First-principles data

[optB88-vdW] orthorhombic Nb3B4 in Immm, uniaxial strain ∥ [100]: +3.6%: DOS within ~0.2 eV of E_F = 0.299 states/eV per atom
[BEEF-vdW] rhombohedral MnNbO3 in R-3c, spins antiparallel between neighbouring (0001) planes: DOS within ~0.2 eV of E_F = 0.671 states/eV per atom, largest local magnetic moment (spin contribution) = 4.334 Bohr magnetons